DFT results

1. tetragonal Mn3CoFe6Ni6 (I4mm): DFT-PBEsol unit cell dimension a 4.873 angstrom, unit-cell edge length c 14.74 angstrom, calculated density 8.644 g/cc, mean distance to the closest neighbouring atom 2.435 angstrom, shortest bond length from Mn to its first coordination sphere 2.437 angstrom, longest Mn–neighbour distance in the first coordination sphere 2.603 angstrom
2. monoclinic Ti4C2SnPb (P2/m): DFT-r2SCAN unit cell dimension a 5.546 angstrom, lattice parameter b 3.199 angstrom, unit-cell edge length c 7.192 angstrom, calculated density 7.293 g/cc, mean distance to the closest neighbouring atom 2.358 angstrom, β angle of the conventional unit cell 104.9 °
3. hexagonal Hf2InP (P63/mmc), +0.75% biaxial strain in the (0001) plane: DFT-r2SCAN unit cell dimension a 3.574 angstrom, unit-cell edge length c 14.92 angstrom, calculated density 10.12 g/cc, mean distance to the closest neighbouring atom 2.659 angstrom, shortest bond length from In to its first coordination sphere 3.081 angstrom, longest In–neighbour distance in the first coordination sphere 3.081 angstrom
4. tetragonal CClN (I4mm), at 2 GPa: HSE06+D3 unit cell dimension a 4.668 angstrom, unit-cell edge length c 5.524 angstrom, calculated density 1.696 g/cc, mean distance to the closest neighbouring atom 1.303 angstrom, average distance from the Cl site to its first coordination shell 1.598 angstrom
5. tetragonal Ba2InO3Br (P4/nmm): DFT-r2SCAN unit cell dimension a 4.265 angstrom, unit-cell edge length c 15.57 angstrom, calculated density 6.064 g/cc, mean distance to the closest neighbouring atom 2.438 angstrom
6. orthorhombic BaSrZr2O6 (Imm2), -1% uniaxial strain along [100]: DFT-r2SCAN unit cell dimension a 5.834 angstrom, lattice parameter b 8.304 angstrom, unit-cell edge length c 5.925 angstrom, calculated density 5.824 g/cc, mean distance to the closest neighbouring atom 2.201 angstrom, shortest bond length from O to its first coordination sphere 2.088 angstrom
7. TaMnIr2 (P4/mmm), spins parallel: DFT-PBEsol unit cell dimension a 3.875 angstrom, unit-cell edge length c 3.765 angstrom, calculated density 18.22 g/cc, mean distance to the closest neighbouring atom 2.701 angstrom
8. tetragonal MgTaCo4Ga2 (P4/mmm), +0.75% uniaxial strain along [110]: DFT-r2SCAN unit cell dimension a 4.172 angstrom, unit-cell edge length c 5.762 angstrom, calculated density 9.613 g/cc, mean distance to the closest neighbouring atom 2.529 angstrom, shortest bond length from Mg to its first coordination sphere 2.546 angstrom, longest Mg–neighbour distance in the first coordination sphere 2.546 angstrom